Calculated properties

r2SCAN meta-GGA gives W2GaC in R-3m (on the lattice of Nb2GaC) a N(E) within ~0.2 eV of E_F of 0.894 states/eV per atom, a Fermi-surface average of v_F of 4.013 10⁵ m/s, an elastic stiffness coefficient c11 of 184.4 GPa, an elastic stiffness coefficient c12 of 103.4 GPa, an elastic stiffness coefficient c13 of 107.5 GPa and an elastic stiffness coefficient c33 of 216.5 GPa.
DFT (PBEsol) predicts that tetragonal Ag₂AlCuSe₄ in I-4 (+3.6% uniaxial strain along [001]) has a N(E) within ~0.2 eV of E_F of 0.704 states/eV per atom, an elastic strain energy of 1.890 meV atom⁻¹ and a uniaxial stress σ (positive in tension) of 0.829 GPa.
DFT (PBEsol) predicts that rhombohedral Ni₃Pd₃Pt₂ in R3m (at 12 GPa) has a N(E) within ~0.2 eV of E_F of 1.526 states/eV per atom, a spin polarization ratio near the Fermi energy of -50.70 % and a highest spin moment of any atom of 0.801 μ_B.
TPSS predicts that hexagonal Pt₅Yb in P6/mmm (remark: doubtful: the average over energy may be far from the value at the Fermi level itself, and can even change the other way) has a N(E) within ~0.2 eV of E_F of 0.591 states/eV per atom.
MS2 gives AlAuB4 in P6/mmm (at 3 GPa) a N(E) within ~0.2 eV of E_F of 0.121 states/eV per atom.
WC gives cubic AgCuSnY in F-43m (on the lattice of YAgCuPb) a N(E) within ~0.2 eV of E_F of 0.345 states/eV per atom.
DFT (PBEsol) predicts that orthorhombic CuV₂Zn in Ama2 has a N(E) within ~0.2 eV of E_F of 0.831 states/eV per atom.
DFT (PBEsol) gives orthorhombic Ir₄MnMo₃ in Cmmm a N(E) within ~0.2 eV of E_F of 0.661 states/eV per atom, a spin polarization ratio near the Fermi energy of 9.24 % and a highest spin moment of any atom of 1.843 μ_B.
AM05 predicts that tetragonal CoGeNi₂ in P4/mmm has a N(E) within ~0.2 eV of E_F of 1.186 states/eV per atom, a Fermi-surface average of v_F of 1.500 10⁵ m/s, a spin polarization ratio near the Fermi energy of -23.80 % and a highest spin moment of any atom of 0.379 μ_B.
DFT (PBEsol) gives trigonal AgAuPd₂Sn₄ in P-3m1 a N(E) within ~0.2 eV of E_F of 0.376 states/eV per atom.
DFT (PBEsol) gives cubic AgAlNiTi in F-43m a N(E) within ~0.2 eV of E_F of 0.547 states/eV per atom, a Fermi-surface average of v_F of 2.194 10⁵ m/s, a G_H of 38.07 GPa, an E_VRH of 105.0 GPa and a Poisson's ratio (Hill) of 0.379.
r2SCAN meta-GGA gives Co2Pt2Ni in Imm2 (-2.25% biaxial strain in the (001) plane) a N(E) within ~0.2 eV of E_F of 0.885 states/eV per atom, a spin polarization ratio near the Fermi energy of -66.89 % and a highest spin moment of any atom of 2.015 μ_B.
r2SCAN meta-GGA gives rhombohedral Fe₃Ni₅ in R-3m (+1.6% biaxial strain in the (0001) plane) a N(E) within ~0.2 eV of E_F of 0.896 states/eV per atom, a spin polarization ratio near the Fermi energy of -69.01 %, a highest spin moment of any atom of 2.964 μ_B, an elastic strain energy of 6.866 meV atom⁻¹ and an average in-plane stress (tensile positive) of 5.975 GPa.
DFT (PBEsol) predicts that rhombohedral Co₃CrSc₂ in R-3m has a N(E) within ~0.2 eV of E_F of 0.817 states/eV per atom, a G_H of 73.85 GPa, an E_VRH of 194.4 GPa, an elastic stiffness coefficient c11 of 301.9 GPa, an elastic stiffness coefficient c12 of 100.0 GPa and an elastic stiffness coefficient c13 of 117.9 GPa.
rSCAN predicts that SnGe5Pb2 in Pmm2 has a N(E) within ~0.2 eV of E_F of 0.121 states/eV per atom.
TM gives monoclinic Bi₂Ru in C2/m a N(E) within ~0.2 eV of E_F of 0.677 states/eV per atom.
MS1 gives cubic Hg₇In in Fm-3m a N(E) within ~0.2 eV of E_F of 0.244 states/eV per atom.
BEEF-vdW predicts that orthorhombic Ag₆GeIn in Fmmm has a N(E) within ~0.2 eV of E_F of 0.301 states/eV per atom.
DFT (PBEsol) predicts that Co2Pd2Ni3 in Imm2 has a N(E) within ~0.2 eV of E_F of 1.104 states/eV per atom, a spin polarization ratio near the Fermi energy of -73.74 % and a highest spin moment of any atom of 1.885 μ_B.
r2SCAN meta-GGA gives USn in P63/mmc (remark: doubtful: it relaxed to a cell whose proportions differ from the given one's by over 8%) a N(E) within ~0.2 eV of E_F of 1.290 states/eV per atom, a Fermi-surface average of v_F of 2.907 10⁵ m/s, a spin polarization ratio near the Fermi energy of 38.14 % and a highest spin moment of any atom of 2.684 μ_B.
SCAN predicts that tetragonal Au₂Nb₃ in I4/mmm (-1% biaxial strain in the (001) plane) has a N(E) within ~0.2 eV of E_F of 0.665 states/eV per atom.
r2SCAN meta-GGA gives cubic AsCu₃S₄ in P-43m (-2.4% biaxial strain in the (001) plane, other dimensions held) a N(E) within ~0.2 eV of E_F of 0.208 states/eV per atom, an elastic strain energy of 12.79 meV atom⁻¹ and an average in-plane stress (tensile positive) of -4.563 GPa.
r2SCAN+SOC gives tetragonal AlTaTi₂ in P4/mmm a N(E) within ~0.2 eV of E_F of 0.992 states/eV per atom and a Fermi-surface average of v_F of 3.382 10⁵ m/s.
rev-vdW-DF2 predicts that 1T-PdS₂ has a N(E) within ~0.2 eV of E_F of 0.339 states/eV per atom, a Fermi-surface average of v_F of 4.438 10⁵ m/s, a G_H of 37.68 GPa, an E_VRH of 94.86 GPa, an elastic stiffness coefficient c11 of 174.6 GPa and an elastic stiffness coefficient c12 of 60.73 GPa.
TPSS predicts that cubic Cs₂F₆KNi in Fm-3m has a N(E) within ~0.2 eV of E_F of 0.538 states/eV per atom, a spin polarization ratio near the Fermi energy of 100 % and a highest spin moment of any atom of 0.834 μ_B.
MS-PBEl predicts that PtTaSe4 in C2/m has a N(E) within ~0.2 eV of E_F of 0.510 states/eV per atom.
DFT (PBEsol) predicts that fluorite-type O₂Sn has a N(E) within ~0.2 eV of E_F of 0.183 states/eV per atom and a Fermi-surface average of v_F of 1.534 10⁵ m/s.
r2SCAN meta-GGA predicts that hexagonal NW in P6₃/mmc has a N(E) within ~0.2 eV of E_F of 0.499 states/eV per atom.
MVS predicts that hexagonal CrIr₃ in P6₃/mmc (+1.5% uniaxial strain along [0001]) has a N(E) within ~0.2 eV of E_F of 0.789 states/eV per atom, a spin polarization ratio near the Fermi energy of 27.16 % and a highest spin moment of any atom of 2.353 μ_B.
r2SCAN meta-GGA predicts that BaAu3Cu2 in P6/mmm has a N(E) within ~0.2 eV of E_F of 0.463 states/eV per atom, a G_H of 22.30 GPa, an E_VRH of 61.78 GPa, an elastic stiffness coefficient c11 of 101.0 GPa, an elastic stiffness coefficient c12 of 73.51 GPa and an elastic stiffness coefficient c13 of 82.25 GPa.
r2SCAN meta-GGA gives orthorhombic BiIn₄ in Cmce (remark: doubtful) a N(E) within ~0.2 eV of E_F of 0.426 states/eV per atom.
r2SCAN meta-GGA predicts that tetragonal S₄Sr₂V in I4/mmm has a N(E) within ~0.2 eV of E_F of 0.345 states/eV per atom, a spin polarization ratio near the Fermi energy of 84.35 % and a highest spin moment of any atom of 1.121 μ_B.